orthorhombic Ca2Cr2O5 (Pbam), +2% biaxial strain in the (001) plane
functional: DFT (PBEsol)
remark: not the ground state
volume: 11.6 Å³ per atom

Heusler TiCo2Mn (Fm-3m), +3.6% shear strain between [110] and [001]
functional: DFT (PBE)
mean distance to the nearest neighbour: 2.485 Å
shortest distance from Co to its first shell of neighbours: 2.485 Å
longest distance from Co to its first shell of neighbours: 2.572 Å

B2 ScCu (Pm-3m)
functional: optB88-vdW
density of states within about 0.2 eV of the Fermi level: 0.689 states/eV per atom
mean Fermi velocity: 4.798 10⁵ m/s
shear modulus (Hill average): 39.37 GPa
Young's modulus (Hill average): 103.4 GPa
elastic constant C11: 131.2 GPa
elastic constant C12: 72.95 GPa

hexagonal TaMoS2Se2 (P-6m2), +3% uniaxial strain along [1-100]
functional: PBE+D3(BJ)
mean transverse strain: -0.520 %

CsCl-type CuZr
functional: DFT-LDA
remark: doubtful
largest spin moment on one atom: 0.000 μB

TaWGe2Si2 (C2)
functional: DFT (r2SCAN)
density: 10.45 g/cm³
mean distance to the nearest neighbour: 2.543 Å
lattice constant a: 4.750 Å
lattice constant b: 8.762 Å
lattice constant c: 4.932 Å
β of the conventional cell: 118.8 °

tetragonal BaSrMo2O6 (P4/mmm), -1.2% biaxial strain in the (001) plane
functional: DFT (PBEsol)
density of states within about 0.2 eV of the Fermi level: 0.341 states/eV per atom
energy relative to the unstrained cell: 5.616 meV/atom
mean in-plane stress, positive in tension: -5.791 GPa

aluminium antimonide
functional: GW (G0W0@PBE)
theoretical band gap: 1.71 eV
lab value: band gap 1.58 eV (indirect)

tetragonal ordered Cs0.5Rb0.5 (P4/mmm), +3% biaxial strain in the (100) plane
functional: DFT (PBE)
lattice constant c: 7.567 Å
density: 1.675 g/cm³
mean distance to the nearest neighbour: 5.238 Å
shortest distance from Rb to its first shell of neighbours: 5.238 Å
longest distance from Rb to its first shell of neighbours: 5.463 Å
strain normal to the (100) plane: -1.237 %

tetragonal ZrTaC2 (P4/mmm)
functional: DFT (r2SCAN)
volume: 12.0 Å³ per atom

monoclinic CoNi3Ge2Si2 (Pm), +0.5% uniaxial strain along [001]
functional: DFT (PBEsol)
density of states within about 0.2 eV of the Fermi level: 0.300 states/eV per atom
energy relative to the unstrained cell: 0.123 meV/atom
uniaxial stress, positive in tension: 0.647 GPa

ZrTiN2 (R-3m)
functional: LAK
volume: 11.1 Å³ per atom